We ran r2SCAN on HSE06 geometries on vanadium on the Si site in α-quartz silicon dioxide in P3221 (charge state 0, total spin 1/2, approximate point group C2) and found that its summed spin population Σρ(O) is 0.07 electrons, its summed spin population Σρ(Si) is 0.01 electrons and its summed spin population Σρ(V) is 0.92 electrons.
We ran PBEsol on HSE06 geometries on a native O interstitial (O_i) in cubic yttrium(III) oxide (charge state -1, total spin 1/2, approximate point group C1) (remark: this charge is never the stable one) and found that its summed spin population Σρ(O) is 1.00 electrons and its summed spin population Σρ(Y) is 0.00 electrons.
We ran HSE06 on a vacancy on the O sublattice (VO) in baddeleyite (zirconium oxide) (q = -1, S = 1/2, 4-fold coordinated O site with a mean Zr–O distance of 2.21 Å, approximate C1 symmetry) and found that its summed spin population Σρ(O) is 0.27 electrons and its summed spin population Σρ(Zr) is 0.73 electrons.
When vanadium on the Zn site in wurtzite zinc(II) oxide in P63mc (spin-1/2 center with charge +2, near-Cs symmetry) is calculated with HSE06, the summed spin population Σρ(O) is 0.04 electrons, the summed spin population Σρ(V) is 0.94 electrons and the summed spin population Σρ(Zn) is 0.02 electrons.
We ran DD-PBE0 on HSE06 geometries on a vacancy on the Sr sublattice (VSr) in tetragonal strontium titanium oxide (charge state -1, total spin 1/2, approximate point group C1) (remark: this charge is never the stable one; some of the distortion may be the host's own) and found that its summed spin population Σρ(O) is 1.07 electrons, its summed spin population Σρ(Sr) is -0.01 electrons and its summed spin population Σρ(Ti) is -0.06 electrons.
We ran DD-PBE0 on HSE06 geometries on Sn on the Ti site (SnTi) in anatase titania (+1 charge state, S = 1/2, near-C2v symmetry) and found that its summed spin population Σρ(O) is 1.06 electrons, its summed spin population Σρ(Sn) is 0.00 electrons and its summed spin population Σρ(Ti) is -0.06 electrons.
When S on Si's site next to interstitial O in diamond cubic Si in Fd-3m (charge +1, spin 1/2, about C1 symmetry) is calculated with r2SCAN on HSE06 geometries, the summed spin population Σρ(O) is 0.00 electrons, the summed spin population Σρ(S) is 0.06 electrons and the summed spin population Σρ(Si) is 0.94 electrons.
When a vacancy on the Sn sublattice (VSn) in rutile stannic oxide (charge state -3, total spin 1/2, approximate point group C1) is calculated with PBEsol on HSE06 geometries, the summed spin population Σρ(O) is 1.02 electrons and the summed spin population Σρ(Sn) is -0.02 electrons.
When a vacancy of Zr in ZrSiO4 in I41/amd (charge +1, spin 1/2, about C1 symmetry) is calculated with r2SCAN on HSE06 geometries (remark: the state is in doubt), the summed spin population Σρ(O) is 1.02 electrons, the summed spin population Σρ(Si) is -0.01 electrons and the summed spin population Σρ(Zr) is -0.01 electrons.